Computed values

PbTh2N2 (I4/mmm) (wavelength: 633, thickness: 10) was studied in r2SCAN meta-GGA, where its b* component in CIE L*a*b* color space equals -21, its C*$_{ab}$ equals 22, its solar absorptivity of a planar surface equals 55 %, its luminous transmittance T$_{lum}$ at a film thickness of 10 nm equals 69 % and its spectral bandwidth of optical hyperbolicity equals 1.13 eV. Within r2SCAN meta-GGA, Mg3ScO3N (P4/nmm) is found to have an electron effective mass of 0.25 m0. Within r2SCAN meta-GGA, Li$_{5}$SbO$_{5}$ (#12) is found to have a net magnetization of 0.00 Bohr magnetons per atom. Pb$_{4}$Bi$_{2}$O$_{7}$ (#12) was studied in r2SCAN+rVV10, where its main component V$_{zz}$ of the bismuth EFG tensor equals -52.05 10²¹ V/m², its η$_{Q}$(Bi) equals 0.20 and its ²⁰⁹Bi quadrupole coupling constant equals 531.08 MHz.